DFT results

| Crystal | Symmetry | Case | Method | Remark | Computed bandgap [eV] |
|---|---|---|---|---|---|
| In₃Rh₂Ti₃ | No. 189 | - | LDA | - | 0.00 |
| Sr₃Pb₃N₂Bi₂ | No. 164 | 2 GPa | B3LYP | doubtful | 0.62 |